First-principles data

We ran r2SCAN on cubic ordered CoGa0.5Al0.5 (Fm-3m, No. 225) and found that its bulk modulus is 178 GPa.